At the rev-vdW-DF2//r2SCAN+rVV10 level, the reaction Et2S → C4H9S* + H* (by C-H scission, on the surface's metal atoms; Et2S = diethyl sulfide) on TiN(100) (clean surface) (1.16 nm² cell) (remark: not checked against measurements) shows a ΔE_rxn (separated reactants → adsorbed products) of -0.26 eV.
At the rev-vdW-DF2 level, a pseudomorphic Mo film on the bare Ta-terminated θ-TaN(0001) surface (remark: the same calculation in r2SCAN+rVV10 missed its lab check on wetting) shows an incremental formation energy per atom of layer 1 vs. unstrained bulk metal (negative values indicate wetting) of 0.22 eV, an incremental formation energy per atom of layer 2 vs. unstrained bulk metal of 0.14 eV, an incremental formation energy per atom of layer 3 vs. unstrained bulk metal of 0.32 eV, a change in surface free energy from the first ML at 0 K, with the metal chemical potential set to the bulk metal of 0.47 J m⁻² and a monolayer binding energy per adatom, relative to atoms in vacuum, for the first ML (> 0 if bound) of 6.54 eV.
At the rev-vdW-DF2 level, SiN adsorbed on Al-terminated RuAl(100) (remark: this method missed its lab check) shows a formation energy relative to NH₃(g), SiH₄(g) and H₂(g) of 0.00 eV.
At the harmonic transition-state theory on optB88-vdW//rev-vdW-DF2 level, oxygen loss from adsorbed HCHO (HCHO* → CH₂* + O*) on the Mo/Si-terminated (110) slab of tetragonal MoSi₂ (remark: the same calculation in rev-vdW-DF2 missed its lab check on barriers) shows a log10(k1/s⁻¹), forward step, T = 200 °C of 5.8, a log10(k1/s⁻¹), forward step, T = 300 °C of 7.2, a log10(k1/s⁻¹), forward step, T = 400 °C of 8.2, a log10 of the backward rate constant in site⁻¹ s⁻¹ at 300 °C and unit coverages of -1.3 and a log10 of the reactive sticking coefficient at 300 °C of 0.0.
At the DFT (r2SCAN) level, a freestanding 1.7-nm-thick (001)-oriented thin film of TiSi₂ (titanium disilicide) in Fddd, orthorhombic (with a the shortest axis and c the longest, 8 atomic layers, with 5.1 H atoms/nm² adsorbed in an ordered layer on the top face, 300 K, current along [1-10], by projection on atomic spheres) shows a G_layer/G_total (ballistic, layer 6 from the top, Ti/Si) of 11.6 %, a G_layer/G_total (ballistic, layer 7 from the top, Ti/Si) of 10.9 % and a G_layer/G_total (ballistic, layer 8 from the top, Ti/Si) of 19.3 %.
At the DFT (r2SCAN) level, the 14 O atoms (those within 4 Å of the defect) at an O vacancy (charge 0; the missing O was bonded to 2 In and 1 Ga; nearest metals In at 1.7 Å, In at 1.8 Å, Ga at 2.2 Å, In at 3.6 Å and Zn at 3.8 Å) in amorphous 10:1:1 indium-gallium-zinc oxide (remark: not checked against measurements; a learned potential made the glass; it may ionize in a larger cell) shows an average initial-state O 1s core-level binding energy shift relative to the same atoms in the defect-free structure of -0.02 eV.
According to PBE0-D3(BJ)//ωB97X-D3(BJ), O-atom loss on electron ionization of gaseous IrOF₄ (products: IrF₄⁺ + O + 2 e⁻) (remark: not checked against measurements; a ground state's spin is unsure) has a thermodynamic threshold (T = 0 K) of 14.62 eV.
At the DD-r2SCAN level, the N self-interstitial neighboring the N self-interstitial in w-aluminium nitride (in its lowest form at each charge) (remark: not checked against measurements) shows a lowest principal elastic dipole moment at charge 0 (positive sign: defect expands the lattice) of 16.4 eV, an intermediate principal elastic dipole component, charge 0 (sign convention: positive = expansive) of 20.1 eV and a maximum eigenvalue of the elastic dipole tensor Pij for q = 0 (positive = expansive) of 36.7 eV.
According to RPBE//r2SCAN+rVV10, the reaction Cu* + Htfac(g) → Cu(tfac)* + H* (on O) (tfac = trifluoroacetylacetonate) at a top Cu atom (originally bonded to 1 O) on clean Cu₂O(111) slab (1.24 nm² cell) (remark: not checked against measurements) has a reaction energy for uptake of the ligand of 0.09 eV.
At the r2SCAN+rVV10 level, layered hexagonal AlN alloyed with Mg and V (16.7% and 8.33% of the cation sublattice, respectively), flat layers imposed (stress-free, one quasi-random Al36Mg8V4N48 cell) shows an effective coordination number of nitrogen of 4.6 and a d_mean(N), bond length of 1.959 Å.
According to rev-vdW-DF2, N adsorbed on Cu(100) (1.7 N atoms/nm², most stable site) has a vibrational wavenumber of N in the frozen host (lowest of its three modes) of 245 cm-1, a vibrational wavenumber of N in the frozen host (intermediate mode of three) of 521 cm-1 and a highest of the three vibrational frequencies of N (host atoms fixed) of 523 cm-1.
At the scalar-relativistic LDA level, a free pair of neutral potassium and rubidium atoms (lowest electronic state found, relative to the separate atoms) (remark: not checked against measurements) shows an interatomic potential energy U(r) at r = 3.25 Å of -0.445 eV and an interatomic potential energy U(r) at r = 3.5 Å of -0.578 eV.
According to r2SCAN+rVV10//rev-vdW-DF2, the reaction Pt(MeCp)(CH3)* → Pt(MeCp)* + CH3* on Pt(111) (remark: this method puts whole depositions too far uphill) has a surface reaction energy ΔE, each adsorbate in its own cell of 0.07 eV.
According to rev-vdW-DF2//r2SCAN+rVV10, MoCl5 adsorbed on a full inhibitor layer of ethanol (bound by EtOH + OH* → C2H5O* + H2O; 5.9 per nm²), less one molecule per cell, on amorphous HfO₂ with 6.7 OH/nm² (1.19 nm² cell) (remark: not checked against measurements; its electronic state is in doubt; one patch of a glass that a learned potential made; the adsorbed precursor has a lower state, perhaps behind a barrier) has a molecular E_ads, negative for exothermic adsorption of -0.62 eV.
At the r2SCAN ΔSCF on r2SCAN+rVV10 geometries level, a C atom (bonded to 3 H and O) of intact adsorbed MeOH on bare NiSi(010), in the setting Pnma, whose b is the shortest axis (coverage 0.89 per nm²) (remark: not checked against measurements; the thin slab distorts; the surface is metastable, as it has a lower form) shows a core-level C 1s binding-energy shift (relative to C bonded to 3 H and O in gaseous MeOH, after adding the adsorbate-free surface's work function) of -0.73 eV, an initial-state part of the C 1s shift (relative to C bonded to 3 H and O in gaseous MeOH, after adding the adsorbate-free surface's work function) of 1.92 eV and a final-state (screening) part of the C 1s shift (relative to C bonded to 3 H and O in gaseous MeOH, after adding the adsorbate-free surface's work function) of -2.65 eV.
According to DFT (r2SCAN), a free-standing 0.63 nm thick (110) film of RhAl in Pm-3m (3 atomic layers, with 8 O atoms/nm² adsorbed in an ordered layer on the top face) has a DOS at EF per conductor atom of 0.449 states/(eV atom).
According to r2SCAN+rVV10, (cyclopentadienyl)tris(dimethylamido)hafnium adsorbed on a full inhibitor layer of butanoic acid (bound by nPrCOOH + OH* → C4H7O2* + H2O; 3.4 per nm²) on amorphous SiO₂ with 4.1 OH/nm² (1.45 nm² cell) (remark: not checked against measurements; one patch of a glass that a learned potential made; the slab has a lower form) has a molecular E_ads, negative for exothermic adsorption of -0.84 eV.
According to ωB97M-V//ωB97X-D3(BJ), the gas-phase dissociation MoO2(OMe)2 → MoO(OMe)2 + O (remark: not checked against measurements; a ground state's spin is unsure) has a dissociation energy at 0 K of 6.31 eV.
According to scalar-relativistic r2SCAN, a free pair of neutral chlorine and bromine atoms (lowest electronic state found, the interaction energy over the bare nuclei's repulsion) (remark: not checked against measurements) has an interatomic screening function at 1.8 Å separation of -0.000131 and an interatomic screening function at 2 Å separation of -0.000517.
At the r2SCAN-D4//ωB97X-D3(BJ) level, gaseous Ir(Me-amd) (name: (N,N'-dimethylacetamidinato)iridium) shows a singlet-to-triplet electronic energy change of 0.25 eV.
According to DFT (r2SCAN), the bound vacancy–bromine pair in Rh (metallic rhodium) in Fm-3m, cubic (Br next to 12 Rh) has a shortest Br-Rh interatomic distance of 2.75 Å and an off-center displacement of Br from the vacancy at the nearest ideal Rh site of 0.00 Å.
According to rev-vdW-DF2, Co(CH₃NC(CH₃)NCH₂)* → Co* + CH₃NC(CH₃)NCH₂* on CoAl(110) (mixed Al/Co termination) (remark: the program warned about an electronic state) has a TS Co···N distance (bond cleavage) of 2.98 Å, a ν_imag of the transition state (magnitude, slab frozen) of 90 cm-1, a q_Bader(ads) at the TS of -1.58 e and an E_ZPE(TS) − E_ZPE(IS) of 0.02 eV.
According to RPBE, a Si dangling bond backed by two C and one N near the nitrided SiO2/4H-SiC(11-20) interface (0.6 Å into the 4H-SiC from interface 2, total charge 0, reaction: Si• + H2O → Si-OH + H) (remark: one path at one site in one model; the bonds that change differ from those named; an end point may not be fully relaxed; not checked against measurements) has an ETS − EFS of 0.48 eV.
At the ωB97M-V//ωB97X-D3(BJ) level, the gas-phase dissociative electron attachment e⁻ + Nb(SiH3)F4 → Nb(SiH3)F3⁻ + F (remark: not checked against measurements) shows a thermodynamic threshold (T = 0 K) of 3.39 eV.